DFT results

trigonal Si₅C (P3m1), N dopant on a C site, 1 in 4 by GGA-PBE → density of states within about 0.4 eV of the Fermi level 0.151 states/eV per atom
orthorhombic IrNbGe (Pnma) by GGA-PBE → density of states within about 0.4 eV of the Fermi level 0.488 states/eV per atom
Li4Mg3Cd (R-3m), Cu substituting for Mg (8-fold site), 1 in 12 by DFT-LDA → density of states within about 0.4 eV of the Fermi level 0.362 states/eV per atom
cubic Al₂PdAg (Fm3̄m), neutral vacant Ag site, 32-atom cell by AM05 → density of states within about 0.4 eV of the Fermi level 0.218 states/eV per atom
CaCu5-type LaCu5 (P6/mmm) by optB86b-vdW → density of states within about 0.4 eV of the Fermi level 0.624 states/eV per atom
Si4Ge3Sn (P3m1), neutral Si vacancy (next to 4 Ge), 32-atom cell by GFN1-xTB (tight binding) → density of states within about 0.4 eV of the Fermi level 0.268 states/eV per atom
rhombohedral AlNi (R3̄m), under +1.6% of biaxial strain in the (0001) plane ({111} on the underlying cubic axes) by r2SCAN+rVV10 → density of states within about 0.4 eV of the Fermi level 0.444 states/eV per atom
trigonal Ge₂SbGaTe₅ (P3m1), In dopant on a Ge site (site 1 of 2), 12.5% In by DFT-LDA → density of states within about 0.4 eV of the Fermi level 0.311 states/eV per atom
tetragonal CoNb₄P (P4/mcc), neutral vacant Co site, 24-atom cell by GGA-PBEsol → density of states within about 0.4 eV of the Fermi level 0.954 states/eV per atom
1T-PtSSe, neutral vacant S site, 27-atom cell by PBE+D3(BJ) (remark: doubtful) → density of states within about 0.4 eV of the Fermi level 0.282 states/eV per atom
cubic Al₃Co (Pm3̄m) by GGA-PBE → density of states within about 0.4 eV of the Fermi level 0.400 states/eV per atom
trigonal Al₂CuPt₂ (P3m1), Co dopant on a Pt site (next to 5 Al, 3 Cu and 3 Pt), 1 in 12 by GGA-PBEsol → density of states within about 0.4 eV of the Fermi level 0.462 states/eV per atom